When KBr2F (space group Pmc2_1, #26) is calculated with r²SCAN, the volume is 28.3 Å³ per atom.